Simulation summary

amorphous SiO2 with 4.1 OH per nm², surface O atom (bonded to Si, and to Hf of the adsorbate; 0.5 Å below the adsorbate-free surface's top heavy atom; one of 2 alike) beside the adsorbed product of the step O-H* + O-HfI3* → (O)2HfI2* + HI (earlier: HfI4 binds at O-H and loses I as HI), coverage 0.69 per nm²; HSE06 ΔSCF on r2SCAN+rVV10 geometries (remark: its lab check passed, but had no case like this; one small patch, and a learned potential made the glass; the surface is metastable, as it has a lower form; the product may have lower forms); core-level O 1s binding energy (from the vacuum level of the adsorbate-free surface, calibrated to one measured line): 537.46 eV; core-level O 1s binding-energy shift (relative to the substrate's own line): -0.71 eV
am-InGaZnO4 with a surface OH concentration of 6.9 per nm², surface O atom (bonded to In, and to Ta of the adsorbate; accepting an H bond from O; 0.1 Å above the adsorbate-free surface's top heavy atom) beside intact adsorbed TaCl5, adsorption density 0.86 nm⁻²; r2SCAN+rVV10 (remark: one small patch, and a learned potential made the glass; the surface is metastable, as it has a lower form; at best metastable, as a reacted form is lower; a bond of the surface opens); bond length O-In: 2.26 Å; bond length O-Ta (to the adsorbate): 1.82 Å; hydrogen-bond length from H to its acceptor (accepted from O): 1.57 Å